Calculated properties

r2SCAN+rVV10 predicts that GaCuGeTe₄ in I4̄ has a formation energy per atom of -0.21 eV atom⁻¹.
r²SCAN gives Au₂SmSi₂ in I4/mmm a shear modulus G of 54 GPa and a Young's modulus (Y) of 143 GPa.